{"formula": "bare (010) surface of NiSi (space group Pnma, b < a and b < c)", "case": "N atom (bonded to H and 2 Si, and to Si of the surface) of intact adsorbed SiMe3(NHSiMe3), coverage 0.44 per nm²", "xc": "PBEsol ΔSCF on r2SCAN+rVV10 geometries", "remark": "not checked against measurements; the thin slab distorts; the surface is metastable, as it has a lower form; at best metastable, as a reacted form is lower", "core-level N 1s binding-energy shift (relative to N bonded to H and 2 Si in gaseous SiMe3(NHSiMe3), after adding the adsorbate-free surface's work function) [eV]": 1.02}
{"formula": "clean (111) surface of palladium", "case": "N atom (in C2H6N; bonded to 2 C, and to 2 Pd of the surface) of the adsorbed product of the step Ti(NMe2)4 → Ti(NMe2)3* + NMe2*, coverage 0.95 per nm²", "xc": "PBEsol ΔSCF on r2SCAN+rVV10 geometries", "remark": "not checked against measurements; the product may have lower forms", "N 1s binding energy shift with respect to N bound to 2 C and one Ti in gas-phase TDMAT (work function of the adsorbate-free surface added) [eV]": 0.52}
{"formula": "wurtzite GaN", "sg": "P63mc", "case": "Sc on Ga's site next to interstitial Be, charge +2, atom: N with 1 Be at 1.63 Å, 3 Ga at 2.02 to 2.03 Å and 1 Sc at 2.16 Å, 1.6 Å from the defect", "xc": "HSE06 ΔSCF on r2SCAN geometries", "remark": "such values missed their lab check", "binding-energy shift of the N 1s photoemission peak from its position in the defect-free material [eV]": 1.21}
{"formula": "clean In0.5Ga0.5As(110)", "case": "N atom (bonded to 2 H and N, and to Ga of the surface) of intact adsorbed N2H4, coverage 0.69 per nm²", "xc": "PBEsol ΔSCF on r2SCAN+rVV10 geometries", "remark": "not checked against measurements; the alloy is an ordered stand-in", "N 1s BE shift (reference: N attached to N and 2 H in N2H4 vapor) [eV]": -0.34}
{"formula": "amorphous HfO2 with 6.7 OH per nm²", "case": "N atom (bonded to 2 C and Mo; accepting an H bond from O) of intact adsorbed Mo(NMe2)4, coverage 0.84 per nm²", "xc": "r2SCAN ΔSCF on r2SCAN+rVV10 geometries", "remark": "not checked against measurements; one small patch, and a learned potential made the glass; a lower magnetic state wasn't used; at best metastable, as a reacted form is lower", "N 1s XPS binding-energy shift relative to N bonded to 2 C and Mo in gaseous tetrakis(dimethylamino)molybdenum [eV]": -0.87, "initial-state part of the N 1s shift (relative to N bonded to 2 C and Mo in gaseous Mo(NMe2)4) [eV]": -0.09, "final-state (screening) part of the N 1s shift (relative to N bonded to 2 C and Mo in gaseous Mo(NMe2)4) [eV]": -0.78}
{"formula": "carbon", "sg": "Fd-3m", "case": "Ge–N defect pair (Ge_C–N_C), charge +1, atom: N with 3 C at 1.52 Å and 1 Ge at 1.79 Å, part of the defect", "xc": "PBEsol ΔSCF on r2SCAN geometries", "remark": "such values missed their lab check; one k-point can split like atoms by about 0.3 eV", "ΔEB(N 1s) relative to N_C (q = +1) [eV]": -0.90}
{"formula": "bare Ru(0001)", "case": "N atom (bonded to H and 2 C, and to Ru of the surface) of intact adsorbed HNEt2, coverage 0.99 per nm²", "xc": "PBEsol ΔSCF on r2SCAN+rVV10 geometries", "remark": "not checked against measurements", "core-level N 1s binding-energy shift (relative to N bonded to H and 2 C in gaseous HNEt2, after adding the adsorbate-free surface's work function) [eV]": 0.29}
{"formula": "clean (111) surface of iridium", "case": "N atom (in C9H17N2Zr; bonded to 2 C and Zr, and to Ir of the surface; one of 2 alike) of reacted ZrCp(NMe2)3 (split into C9H17N2Zr (on Ir) and C2H6N (on Ir)), coverage 0.98 per nm²", "xc": "PBEsol ΔSCF on r2SCAN+rVV10 geometries", "remark": "not checked against measurements; other products may be lower", "core-level N 1s binding-energy shift (relative to N bonded to 2 C and Zr in gaseous ZrCp(NMe2)3, a mean over 3 such atoms, after adding the adsorbate-free surface's work function) [eV]": 1.48}
{"formula": "(2×1)-reconstructed Si(100) surface with each dimer atom capped by one F", "case": "N atom (in C9H17N2Zr; bonded to 2 C and Zr; one of 2 alike) of reacted ZrCp(NMe2)3 (split into C9H17FN2Zr (with F from the slab, on F) and C2H6N (on Si)), coverage 0.85 per nm²", "xc": "PBEsol ΔSCF on r2SCAN+rVV10 geometries", "remark": "not checked against measurements; other products may be lower", "N 1s core-level binding-energy shift relative to N bonded to 2 C and Zr in gaseous ZrCp(NMe2)3, averaged over 3 such atoms [eV]": 0.37}
{"formula": "α-cristobalite SiO2(101) surface with 4.9 single silanol groups per nm²", "case": "N atom (in C8H14HfNO; bonded to 2 C and Hf) of the adsorbed product of the step O-Hf(C5H5)(NMe2)2* + MeOH → O-Hf(C5H5)(NMe2)(OMe)* + HNMe2 (earlier: HfCp(NMe2)3 binds at O-H and loses NMe2 as HNMe2), coverage 0.61 per nm²", "xc": "HSE06 ΔSCF on r2SCAN+rVV10 geometries", "remark": "not checked against measurements; the product may have lower forms", "N 1s CLS referenced to N bonded to 2 C and Hf in free CpHf(NMe2)3, average of 3 like atoms [eV]": 0.34}
{"formula": "hydroxylated monoclinic ZrO2(-111) surface (4.5 bridging OH/nm²)", "case": "N atom (in C6H16HfN2; bonded to 2 C and Hf, and to Zr of the surface) of the adsorbed product of the step O-H* + O-Hf(NEtMe)3* → (O)2Hf(NEtMe)2* + HNEtMe (earlier: Hf(NEtMe)4 binds at O-H and loses NEtMe as HNEtMe), coverage 0.75 per nm²", "xc": "r2SCAN ΔSCF on r2SCAN+rVV10 geometries", "remark": "not checked against measurements; the product may have lower forms", "change in N 1s binding energy from its value for N bonded to 2 C and one Hf in tetrakis(ethylmethylamido)hafnium(IV) vapour [eV]": -0.31, "N 1s initial-state shift vs. N bonded to 2 C and Hf in TEMAHf vapor [eV]": 0.73, "final-state component of ΔBE(N 1s) vs. N bound to 2 C and Hf in Hf(NEtMe)4(g) [eV]": -1.04}
{"formula": "amorphous InGaZnO4 bearing 6.9 OH groups per square nanometer", "case": "N atom (in C12H29N3Ta; bonded to 2 C and Ta, and to Ga of the surface) of the adsorbed product of the step O-H* + Ta(NtBu)(NEt2)3 → O-Ta(NtBu)(NEt2)2* + HNEt2, coverage 0.86 per nm²", "xc": "HSE06 ΔSCF on r2SCAN+rVV10 geometries", "remark": "not checked against measurements; one small patch, and a learned potential made the glass; the surface is metastable, as it has a lower form; the product may have lower forms", "core-level nitrogen 1s binding-energy shift relative to N bonded to 2 C and Ta in gaseous Ta(NtBu)(NEt2)3 [eV]": 0.57}
{"formula": "clean (111) surface of copper", "case": "N atom (bonded to 2 C and Hf; N-C 1.45 Å, N-Hf 2.04 Å) of intact adsorbed Hf(NEtMe)4, coverage 0.67 per nm²", "xc": "r2SCAN ΔSCF on r2SCAN+rVV10 geometries", "remark": "not checked against measurements", "core-level N 1s binding-energy shift (relative to N bonded to 2 C and Hf in gaseous Hf(NEtMe)4, after adding the adsorbate-free surface's work function) [eV]": -0.01, "initial-state part of the N 1s shift (relative to N bonded to 2 C and Hf in gaseous Hf(NEtMe)4, after adding the adsorbate-free surface's work function) [eV]": 1.98, "final-state (screening) part of the N 1s shift (relative to N bonded to 2 C and Hf in gaseous Hf(NEtMe)4, after adding the adsorbate-free surface's work function) [eV]": -1.99}
{"formula": "GaN capped with Si3N4 on its polar surfaces", "case": "N atom (bonded to 4 Ga at 1.91 to 2.00 Å; 2.3 Å from the defect's centre; 6.0 Å into the GaN from the interface at the N face (000-1) of GaN) at interstitial H (charge -1; 4.7 Å into the GaN from the interface at the N face (000-1) of GaN) in a stack", "xc": "r2SCAN ΔSCF on HSE06 geometries", "remark": "atoms' shifts narrowly missed their lab check; one small model of the interface", "N 1s binding energy shift with respect to the same atom without the defect [eV]": -0.61}
{"formula": "Al0.25Ga0.75N capped with Si3N4 on its polar surfaces", "case": "N atom (bonded to 1 H at 1.00 Å and 2 Si at 1.67 to 1.73 Å; bonded to the added H; 3.9 Å into the amorphous Si3N4 from the interface at the N face (000-1) of Al0.25Ga0.75N) at interstitial H (charge +1; 4.7 Å into the amorphous Si3N4 from the interface at the N face (000-1) of Al0.25Ga0.75N) in a stack", "xc": "HSE06 ΔSCF", "remark": "atoms' shifts narrowly missed their lab check; one small model of the interface", "N 1s binding energy shift with respect to the same atom without the defect [eV]": 0.77}
{"formula": "p(2×2) asymmetric-dimer phase of clean Si0.5Ge0.5(100)", "case": "N atom (bonded to 2 C and Si) of intact adsorbed SiMe2(NMe2)2, coverage 0.82 per nm²", "xc": "PBEsol ΔSCF on r2SCAN+rVV10 geometries", "remark": "not checked against measurements; one random arrangement of the alloy; at best metastable, as a reacted form is lower", "N 1s binding energy shift relative to N bonded to 2 C and one Si in gas-phase SiMe2(NMe2)2 [eV]": 0.77}
{"formula": "alpha-aluminium oxide", "sg": "R-3c", "case": "Hf–N defect pair (Hf_Al–N_O), charge 0, atom: N with 3 Al at 1.84 to 1.94 Å and 1 Hf at 2.01 Å, part of the defect", "xc": "r2SCAN ΔSCF", "remark": "such values missed their lab check", "ΔEB(N 1s) relative to N_O (q = -1) [eV]": 0.95, "N 1s initial-state CLS vs. N_O (q = -1) [eV]": 1.26, "final-state contribution to the N 1s core-level shift relative to N on the O site in charge state -1 [eV]": -0.31}
{"formula": "hydroxylated cubic bixbyite In2O3(111) (3.4 bridging OH/nm²)", "case": "N atom (in H3N2; bonded to 2 H and N, and to In of the surface) of the adsorbed product of the step OH* + N2H4 → NHNH2* + H2O, coverage 0.56 per nm²", "xc": "PBEsol ΔSCF on r2SCAN+rVV10 geometries", "remark": "not checked against measurements; the product may have lower forms", "N 1s BE shift (reference: N attached to N and 2 H in N2H4 vapor) [eV]": -0.81}
{"formula": "pseudomorphic Al0.25Ga0.75N/GaN(0001)", "case": "N atom (bonded to 1 Al at 1.91 Å and 3 Ga at 1.94 to 1.96 Å; 3.2 Å from the defect's centre; 4.1 Å into the Al0.25Ga0.75N from the interface at the N face (000-1) of GaN) at an N vacancy (charge +1; 4.1 Å into the Al0.25Ga0.75N from the interface at the N face (000-1) of GaN) in a stack", "xc": "r2SCAN ΔSCF on HSE06 geometries", "remark": "atoms' shifts narrowly missed their lab check; one small model of the interface; the alloy is an ordered stand-in", "N 1s binding energy shift with respect to the same atom without the defect [eV]": 0.37}
{"formula": "clean (110) surface of molybdenum", "case": "N atom (in C10H24N3W; bonded to C and W, and to 2 Mo of the surface) of reacted W(NtBu)2(NMe2)2 (split into C10H24N3W (on Mo) and C2H6N (on Mo)), coverage 0.65 per nm²", "xc": "RPBE ΔSCF on r2SCAN+rVV10 geometries", "remark": "not checked against measurements; other products may be lower", "core-level N 1s binding-energy shift (relative to N bonded to C and W in gaseous W(NtBu)2(NMe2)2, after adding the adsorbate-free surface's work function) [eV]": 0.17}